Simulation summary

According to r2SCAN+U+rVV10 fit to orders, Monte Carlo, tetragonal K2NiVF6 (No. 123) has a Néel point from a spin-model fit to magnetic orders of 118 K.

According to r2SCAN+D4, monoclinic GeTe2 (germanium ditelluride) (No. 7) has a crystallographic density D_x of 5.83 g/cc and an electronic DOS g(E_F) of 0.06 per eV per atom.

At the DFT (PBE) level, tetragonal ZrWZn (No. 115) shows a crystallographic density D_x of 10.57 g/cc, a cohesive energy per atom of 5.35 eV per atom and an electronic DOS g(E_F) of 0.82 per eV per atom.

At the DFT (r2SCAN) level, K2S2O5 (P21/m) shows a magnetization M of 0.0 μ_B/atom.

According to DFT (r2SCAN), MgH(BH4) (I-4) has a crystallographic density D_x of 0.86 g/cc, a decomposition energy (negative if stable) of 40 meV per atom and a cohesive energy per atom of 3.01 eV per atom.

At the DFT (r2SCAN) level, orthorhombic PaOs (No. 63) shows a crystallographic density D_x of 16.59 g/cc, a cohesive energy per atom of 7.74 eV per atom and an electronic DOS g(E_F) of 0.672 per eV per atom.

At the r2SCAN+rVV10 level, Cs2PtO2 (Immm) shows an atomic volume of 20 Å³ per atom.

According to DFT (r2SCAN), orthorhombic Eu2RuRh4B4 (No. 69) has an E_form of -0.6 eV per atom.

At the DFT (PBE) level, rhombohedral Cu3VWO7 (No. 160) shows a magnetization M of 0.0 μ_B/atom.

According to DFT (r2SCAN), tetragonal Li2MnOS (No. 139) has an E_form of -1.7 eV per atom.

At the HSEsol level, tetragonal Cu2CdHfTe4 (No. 111) shows an atomic volume of 29 Å³ per atom.

According to DFT (PBE), tetragonal RbCaBi (No. 129) has a calculated band-gap energy of 0.8 eV.